Calculated properties

Within DD-RSH-CAM, a germanium-on-molybdenum substitution in 2H-MoTe$_2$ in P6$_3$/mmc is found to have a distance between Ge and its nearest neighbor Te in the +1 charge state of 2.67 angstrom, a distance of the Ge atom from the lattice site, charge +1 of 1.11 angstrom, a distance between Ge and its nearest neighbor Te in the 0 charge state of 2.68 angstrom, a distance of the Ge atom from the lattice site, charge 0 of 0.96 angstrom, a distance between Ge and its nearest neighbor Te in the -1 charge state of 2.67 angstrom and a distance of the Ge atom from the lattice site, charge -1 of 0.89 angstrom.